Within PBE0-D3(BJ)//ωB97X-D3(BJ), the reactant complex of the gas-phase abstraction TaH3Cp2 + O → TaH2Cp2 + OH (spin triplet) (remark: not checked against measurements; strong spin-orbit coupling is left out) is found to have an enthalpy relative to the separated reactants at 298 K of -40.6 kJ/mol.
the product complex of the gas-phase ligand exchange SiH(N(CH3)2)3 + Zn(C2H5)2 → Si(CH2CH3)(N(CH3)2)3 + ZnH(C2H5) (multiplicity: singlet) was studied in ωB97M-V//ωB97X-D3(BJ) (remark: not checked against measurements), where its enthalpy relative to the separated reactants at 298 K equals -83.4 kJ/mol.